Calculated properties

Calculations on the point defect V_In[0] (site 1 of 5) in In5AlN6 (P3m1) (36 atoms per supercell, pure elements as reference) with PET-OMat-S+D3(BJ) (machine-learned potential) yield an E_f of 6.3 eV.
With PBEsol, we obtain for the point defect Li_i[0] in low-temperature Li3AsO4 (32 atoms per supercell, pure elements as reference) an E_f of 1.0 eV.
With MACE-MPA-0 (machine-learned potential), we obtain for the point defect V_Al[0] in InAlO3 (P63/mmc) (30 atoms per supercell, pure elements as reference) an E_f of 11.2 eV.
Calculations on a neutral P interstitial in wurtzite InP (P63mc) (36-atom cell, P-rich) with LDA (remark: doubtful: it includes the strain energy of another functional's geometry) yield an E_f of 2.6 eV.
With PW91, we obtain for the point defect V_Li[0] in Be2Li (Fd-3m) (48-site supercell, μ_Be at the Be-rich limit) an E_f of 2.6 eV.
With SevenNet-l3i5 (machine-learned potential), we obtain for the point defect V_O[0] (next to 1 Ga) in ScGa2AlO6 (Cm) (30 atoms per supercell, pure elements as reference) an E_f of 4.8 eV.
Calculations on a neutral S vacancy (site 1 of 4) in a sheet of Mo3S4Te2 (27-atom cell, from the pure elements) with SevenNet-l3i5 (machine-learned potential) yield an E_f of 2.0 eV.
With PET-OMat-S+D3(BJ) (machine-learned potential), we obtain for a neutral P-on-Cu antisite in CuP2 (P21/c) (24-atom cell, P-rich) an E_f of 2.0 eV.